With PBE, we obtain for hexagonal La2Ir2I (P6_3/mmc) a C33 of 73.33 GPa, a C44 of 18.15 GPa, a Hill-averaged Poisson ratio of 0.332, a polycrystalline longitudinal elastic wave velocity v_l of 3.197 km s⁻¹, a transverse acoustic velocity v_T in polycrystalline form of 1.605 km s⁻¹ and a Debye temperature from elastic constants of 173.8 K.